Calculated properties

Crystal & Symmetry & System & experiment & Theory & Remark & Result \\
\hline
Ba4Hf3TiO12 & Amm2 & - & - & r²SCAN & without LO-TO splitting & highest zone-center phonon frequency 728 cm⁻¹ \\
AgAuTe (silver gold telluride) & C2/m, no. 12 & - & - & r²SCAN with spin–orbit coupling & The undoped crystal's own electrons and holes change the coefficient by 10 μV/K or more up to 10²¹ per cm³ at 300 K, up to 10²¹ at 600 K and up to 10²¹ at 900 K, and the second set's often at heavier doping and lower temperature too. Those values hang on the overlap, and on giving electrons and holes the same relaxation time. r2SCAN can close a real gap. HSE06 gives these bands no gap & undoped carriers of each sign (300 K) 4.5e+20 per cm³; undoped carriers of each sign (600 K) 4.7e+20 per cm³; undoped carriers of each sign (900 K) 5.2e+20 per cm³ \\
MnPSe3 & R-3 & at 600 K & - & r²SCAN+rVV10 & - & frequency below which heat is carried (50%) 41 cm-1; frequency below which heat is carried (90%) 77 cm-1 \\
SrSiTeO$_6$ & P312, no. 149 & at 600 K & - & r²SCAN & - & frequency below which heat is carried (50%) 85 cm-1; frequency below which heat is carried (90%) 228 cm-1 \\
KPrSiSe$_4$ & P2$_1$, no. 4 & at 300 K & - & r²SCAN+rVV10 & - & lattice thermal conductivity 0.70 W/(m K); isotopically pure lattice thermal conductivity 0.71 W/(m K); lattice thermal conductivity in 100 nm grains 0.59 W/(m K); lattice thermal diffusivity 0.51 mm²/s; isochoric heat capacity 1.36 MJ/(m³ K); heat capacity weighted anharmonic linewidth percent of frequency 2.9 \\
CaAgSb (calcium silver antimonide) & P6$_3$mc, no. 186 & - & - & r²SCAN and r²SCAN+rVV10 & - & refractive indices for light polarised (across c) 3.711; refractive indices for light polarised (along c) 3.690 \\
Ba$_2$GeSe$_4$ & P2$_1$/m, no. 11 & - & - & r²SCAN with spin–orbit coupling & - & undoped Seebeck coefficient (900 K) 133 μV/K \\
Sr$_2$ZrO$_4$ (strontium zirconium oxide) & Pbam, no. 55 & p-type carriers & - & r²SCAN with spin–orbit coupling & - & Seebeck coefficient at 600 K (doping 1e+18 per cm³) 768 μV/K; Seebeck coefficient at 600 K (doping 1e+19 per cm³) 570 μV/K; Seebeck coefficient at 600 K (doping 1e+20 per cm³) 372 μV/K; Seebeck coefficient at 600 K (doping 1e+21 per cm³) 183 μV/K \\
Ba$_6$Y$_2$W$_3$O$_{18}$ (barium yttrium tungsten oxide) & R-3m, no. 166 & - & - & r²SCAN & - & nearest neighbours (W–O) 1.84 Å; nearest neighbours (Y–O) 2.18 Å; nearest neighbours (Ba–O) 2.73 Å \\
CdIn2S4 & Fd-3m & - & linear thermal expansion coefficient = 8.4 10⁻⁶/K (spinel, 298 K) & r²SCAN & - & mean linear thermal expansion (100 K) 4.5 ppm/K; mean linear thermal expansion (200 K) 7.6 ppm/K; mean linear thermal expansion (300 K) 8.5 ppm/K; mean linear thermal expansion (400 K) 8.9 ppm/K; mean linear thermal expansion (500 K) 9.1 ppm/K; mean linear thermal expansion (700 K) 9.3 ppm/K \\
Ag3AsO4 & R3c & - & - & r²SCAN & - & largest longitudinal e 0.28 C/m²; largest longitudinal d 14.2 pC/N; largest shear d 26.6 pC/N; size of hydrostatic d 0.1 pC/N; largest longitudinal g 82.1 mV m/N; largest thickness coupling k2 0.5 % \\
Ag$_2$FeAlO$_4$ (silver iron aluminum oxide) & P-3m1, no. 164 & at 300 K & - & r²SCAN+U & - & lattice thermal conductivity 26 W/(m K); isotopically pure lattice thermal conductivity 26 W/(m K); lattice thermal conductivity in 100 nm grains 16 W/(m K); lattice thermal diffusivity 9.4 mm²/s; isochoric heat capacity 2.74 MJ/(m³ K); heat capacity weighted anharmonic linewidth percent of frequency 1.2 \\
Ba$_4$O$_3$ (barium oxide) & P-43m, no. 215 & p-type carriers & - & HSE06 with spin–orbit coupling & - & highest power factor over relaxation time (300 K) 15 ×10¹⁰ W/(m K² s); highest power factor over relaxation time (600 K) 41 ×10¹⁰ W/(m K² s); highest power factor over relaxation time (900 K) 61 ×10¹⁰ W/(m K² s) \\
CsErSiS$_4$ & P2$_1$2$_1$2$_1$, no. 19 & at 600 K & - & r²SCAN+rVV10 & - & median speed (heat carriers along the worst direction) 1.3 km/s; median lifetime (heat carriers along the worst direction) 6.5 ps \\
BaSb2 & P21/m & holes & - & r²SCAN with spin–orbit coupling & The undoped crystal's own electrons and holes change the coefficient by 10 μV/K or more up to 10²⁰ per cm³ at 300 K, up to 10²⁰ at 600 K and up to 10²⁰ at 900 K, and the second set's often at heavier doping and lower temperature too. Those values, of which some even have their sign reversed, hang on the overlap, and on giving electrons and holes the same relaxation time. r2SCAN can close a real gap. HSE06 gives these bands no gap & Seebeck coefficient at 300 K (doping 1e+18 per cm³) -23 μV/K; Seebeck coefficient at 300 K (doping 1e+19 per cm³) -19 μV/K; Seebeck coefficient at 300 K (doping 1e+20 per cm³) 25 μV/K; Seebeck coefficient at 300 K (doping 1e+21 per cm³) 14 μV/K \\
Gd$_7$YO$_{12}$ (gadolinium yttrium oxide) & I2$_1$2$_1$2$_1$, no. 24 & - & - & r²SCAN and HSE06 & - & largest shear thickness coupling k2 0.0 %; largest clamped film e31f 0.00 C/m²; largest harvesting figure 0 GPa \\